Simulation summary

We ran RPBE on C interstitial at the asymmetric Σ27 (1 -4 1)/(-11 -4 5) grain boundary in fcc Rh (35.4° misorientation) (MLIP stability rank 2/129 (rank 1 most stable), solute coverage 1.09 atoms/nm²) (remark: not checked against measurements) and found that its E$_{seg}$ relative to the most stable site in bulk Rh (negative if bound) is -0.82 eV.